Calculated properties

[rev-vdW-DF2] clean Rh(111) single-crystal surface, ordered monolayer of the alkyne C14H26 (R-C≡CH → RCC* + ½ H2, R = dodecyl), 4.02 molecules per nm², 1 per cell (remark: this kind of calculation missed its lab check): monolayer height, measured from the uncoated surface's highest atom to the molecules' highest atom with H omitted = 12.6 angstrom
[rev-vdW-DF2] clean (110) facet of RuAl, ordered monolayer of the alkyne C20H38 (R-C≡CH → RCC* + ½ H2, R = octadecyl), 5.32 molecules per nm², 2 per cell (remark: this kind of calculation missed its lab check; r2SCAN+rVV10's magnetism here may be an artefact): monolayer height, measured from the uncoated surface's highest atom to the molecules' highest atom with H omitted = 22.9 angstrom
[rev-vdW-DF2] β-Ga2O3, clean (010) surface, ordered monolayer of the alcohol C18H38O (R-OH → RO* + H*, R = octadecyl, H* on a surface anion), 4.37 molecules per nm², 3 per cell (remark: this kind of calculation missed its lab check): monolayer height, measured from the uncoated surface's highest atom to the molecules' highest atom with H omitted = 18.8 angstrom